Compound  Space group  Method  Calculated density [g/cm^3]  Formation energy with respect to competing phases [meV/atom]  Atomization energy per atom [eV per atom]
Al2InN3  No. 36  DFT-r2SCAN  4.92  7  5.10